Formula; Space group; Case; Theory; Remark; Result
monoclinic ZrO2; No. 14; Cl–H complex (Cl_O–H_i), charge +1, spin 1/2, on the O site with 3 Zr at a mean 2.09 Å, about C1 symmetry, nucleus: Zr with 6 O at 2.11 to 2.27 Å and 1 Cl at 2.44 Å, with the most spin; hybrid DFT (HSE06); "not checked against measurements; this charge is never the stable one"; "quadrupole coupling eQVzz/h of ⁹¹Zr -38.6 MHz; field-gradient asymmetry η 0.42"
amorphous In-Zn oxide (In:Zn = 2:1); -; "In atom (neighbours O at 2.05, 2.09, 2.18, 2.29 and 2.34 Å; nearest metal In at 3.20 Å; 2.47 Å from the defect) at an O vacancy (charge +2; the missing O was bonded to 4 In and 1 Zn; nearest metals In at 2.3 Å, In at 2.3 Å, Zn at 2.4 Å, In at 2.4 Å and In at 2.5 Å)"; HSE06 on r²SCAN geometries; "such values missed their lab check, which had only other elements; a learned potential made the glass"; "quadrupole coupling C_Q of ¹¹⁵In -312 MHz; field-gradient asymmetry η 0.65"
a regular Si-Si bond with added H near the interface of SiO2 on Si0.75Ge0.25(001) strained to Si; -; 1.6 Å into the Si0.75Ge0.25 from interface 1; TASK; "one site in one model; shallow levels aren't counted; its depth differs with its charge"; "stable charge with the Fermi level at the VBM of Si0.75Ge0.25 1 e; stable charge with the Fermi level at the CBM of Si0.75Ge0.25 -1 e"
reaction of adsorbed TiI4 with adsorbed SiI3 to adsorbed TiI3 and adsorbed SiI4 on Si-terminated TiSi(210) (axes b < c < a); -; -; harmonic transition-state theory on r²SCAN+rVV10//rev-vdW-DF2; "the same calculation in rev-vdW-DF2 missed its lab check on barriers; an adsorbate has partly split; further bonds break past the saddle"; "log10 of the forward rate constant in s⁻¹ (200 °C, per site at unit coverages) 7.8; log10 of the forward rate constant in s⁻¹ (300 °C, per site at unit coverages) 8.7; log10 of the forward rate constant in s⁻¹ (400 °C, per site at unit coverages) 9.3; log10 of the backward rate constant in s⁻¹ (300 °C, per site at unit coverages) 8.7"
H-covered 3C-SiC(001)-2×1; -; neutral N atom on Si's site, 1.52 nm² cell; HSE06-D3(BJ)//r²SCAN+rVV10; "r2SCAN+rVV10 missed its lab check; includes a rearrangement of the surface; the dopant has lost some of that site's bonds"; "segregation energy from the ninth atomic layer to the third atomic layer (between the dimer rows) (negative if favourable) 0.15 eV; segregation energy from the ninth atomic layer to the third atomic layer (under a dimer row) (negative if favourable) -0.80 eV"
fluorinated wurtzite ZnO(10-10) with 11.9 F/nm²; -; ligand transfer F* + SiHCl3 → Cl* + SiHFCl2, which hands Cl to a top Zn atom (originally bonded to 4 F and 1 O), 1.34 nm² cell; r²SCAN+rVV10; "the saddle covers only a later part of the step; the surface is metastable, as it has a lower form"; "Bader charge of the reacting Zn atom at the transition state 1.44 e; Bader charge of the reacting F atom at the transition state -0.86 e; Bader charge of the reacting Si atom at the transition state 3.07 e; Bader charge of the reacting Cl atom at the transition state -0.60 e"
α-cristobalite SiO2(101) with 4.9 single silanols per nm²; -; reaction O-H* + BCl3 + NH3 → O-BCl2* + NH3·HCl (first ligand exchange), 1.63 nm² cell; HSE06-D3(BJ)//r²SCAN+rVV10; "r2SCAN+rVV10 missed its lab check on barriers; a higher saddle may lie on the way; the saddle covers only a later part of the step; the saddle covers only part of the step"; reverse barrier (from the adsorbed products) 0.00 eV
Ga dangling bond backed by two As atoms and one O atom near the Al2O3 interface with the cation-terminated (001) face of In0.5Ga0.5As; -; 0.5 Å into the In0.5Ga0.5As from interface 2, the lower cation-terminated (001) face of In0.5Ga0.5As against Al2O3, total charge 0, reaction: Ga-Cl + H2O → Ga-OH + HCl; r²SCAN + harmonic transition-state theory; "one path at one site in one model; only H's modes are counted; no tunnelling; not checked against measurements"; "kinetic isotope effect on the forward rate, hydrogen over deuterium (at 125 °C) 3.2; kinetic isotope effect on the forward rate, hydrogen over deuterium (at 400 °C) 2.1"
2H-MoS2; No. 194; C–Ti complex (C_S–Ti_Mo), 2H polytype, at the measured lattice, charge 0, Cs symmetry; RPBE; -; mean distance from C to 2 Mo neighbours (for the defect's C) 1.993 Å
first transition state in the aqueous cleavage of the Si-O bond of Si(CH2Cl)(CH3)2-OSiH3 (a cluster model of a silylated oxide or low-k film) by HF; -; "3 further explicit waters, etchant at 1 mol/L, associative path; at this point: Si-F forms and 2 H transfers"; B3LYP-D4/C-PCM; -; "Si-O distance (bond to the leaving group) 1.826 Å; magnitude of the imaginary frequency 506 cm-1; Si-F distance (forming bond) 1.937 Å; angle between the forming bond and the bond to the leaving group 170 degrees"
Ru(PhEt) adsorbed on Ru(10-15) precovered with 13.3 O per nm²; -; 1.35 nm² cell, PhEt: ethylbenzene; rev-vdW-DF2; "this method missed its lab check on clean surfaces; an adsorbate's ring lies on the surface, and has nearly left its metal; the search may have missed a lower arrangement of the layer; it binds differently on the clean surface"; change in adsorption energy from the clean surface (positive if weaker) 1.60 eV
zb-GaN:Be,Hf with Be on 16.7% and Hf on 16.7% of cation sites; -; stress-free, one quasi-random Ga32Be8Hf8N48 cell; DFT (PBEsol); not checked against measurements; lattice constant a 4.487 Å
amorphous Ga2O3; -; O atom (bonded to 3 Ga at 1.85 to 1.92 Å) (the higher in coupling of 2 such), defect-free, quenched sample 6; r²SCAN with semicore states; "such values missed their lab check; a learned potential made the glass"; quadrupole coupling C_Q of ¹⁷O 6.40 MHz
AlIr; No. 221; Ag diffusion by exchange with a vacancy, on Ir's site, paired with a vacancy of Ir; RPBE on r²SCAN geometries; "the same calculation in r2SCAN missed its lab check; an upper bound"; activation energy of diffusion at a fixed vacancy concentration 4.23 eV
AlH(hfac) adsorbed on Al/Cu-terminated θ-CuAl2(101); -; hfac: hexafluoroacetylacetonate; rev-vdW-DF2; -; "net Bader charge on the adsorbate -1.15 e; work function change on adsorption (one adsorbate per 1.88 nm²) 0.29 eV; highest harmonic wavenumber of the adsorbate 3102 cm-1"
β-Si3N4(0001) surface terminated with 6.0 F and 6.0 NH per nm²; -; ligand transfer F* + SiCl(CH3)3 → Cl* + SiF(CH3)3, which hands Cl to a top Si atom (originally bonded to 3 N and 1 F), 1.50 nm² cell; ωB97M-V//r²SCAN+rVV10; r2SCAN+rVV10 missed its lab check on barriers; "activation barrier (from the adsorbed state) 2.40 eV; transition-state energy (relative to the separated reactants) 1.91 eV; reverse barrier (from the adsorbed products) 2.30 eV; overall barrier (largest rise from any state to a later one, desorption included) 2.40 eV"